DFT results

Within DFT (r2SCAN), the (201) surface of V3Ge5As (C2) is found to have a surface energy of 1.0 J/m². trigonal Pt₃AgSn₆ (P3̄m1, trigonal) was studied in DFT (r2SCAN), where its formation energy equals -0.3 eV per atom. A (201) slab of orthorhombic Th₃UC₄ (Cmmm, orthorhombic) was studied in DFT (r2SCAN), where its work function equals 2.5 eV. Within hybrid DFT (HSE06), monoclinic SrSbO₃ (P2₁/c, monoclinic) is found to have a calculated band gap of 2.1 eV. tetragonal CuAlBPN₄ (I4̄, tetragonal) was studied in r2SCAN+rVV10, where its density equals 4.58 g/cm³, its energy above competing phases equals 116 meV/atom and its cohesive energy equals 5.46 eV/atom. tetragonal BaAl₂Te₄ (P4/nbm, tetragonal) (start: r²SCAN) was studied in GW (G0W0@r2SCAN), where its calculated band gap equals 2.9 eV. Within hybrid DFT (HSE06), orthorhombic Ga₂P₂HCl (Pmn2₁, orthorhombic) is found to have a calculated band gap of 2.8 eV. A (100) slab of tetragonal Ba₇SrTi₈O₂₄ (I4mm, tetragonal) was studied in r2SCAN+rVV10 (remark: about 1.1 eV more on a face of like energy), where its semilocal electron affinity equals 3.37 eV and its semilocal ionisation energy equals 5.61 eV. tetragonal Mg₂Cd₃TeS₄ (I4̄m2, tetragonal) was studied in r2SCAN+rVV10, where its shear modulus equals 16 GPa and its Young's modulus equals 44 GPa. A (202̄1) slab of hexagonal Nb₉B₂N₈ (P6̄m2, hexagonal) was studied in DFT (r2SCAN), where its surface energy equals 2.7 J/m². Within DFT (r2SCAN), tetragonal Sr₂NiO₃ (P4₂/mmc, tetragonal) is found to have a shear modulus of 70 GPa and a Young's modulus of 176 GPa. YOF (P21/c) was studied in an estimate of Ce³⁺'s light (r2SCAN+U ΔSCF and a learned potential's force constants, scaled to measurement), where its estimated energy of Ce³⁺'s 5d-4f emission equals 3.30 eV. Within r2SCANh, ZrTa7V7WO40 (P1) is found to have a density of 4.65 g/cm³ and an energy above competing phases of 30 meV/atom. Tl2WO6 (P321) was studied in r2SCAN+rVV10, where its bulk modulus equals 139 GPa. hexagonal ScCl₃ (P6₃/mmc, hexagonal) was studied in r2SCAN+D4, where its density equals 2.09 g/cm³ and its energy above competing phases equals 121 meV/atom. In the lab, ScCl3 (D0_5 type, R-3) shows a density of 2.39 g/cm³. γ-InSe (R3m) was studied in r2SCAN+rVV10, where its calculated band gap equals 0.8 eV. In the lab, it shows a band gap of 1.32 eV (rhombohedral, indirect).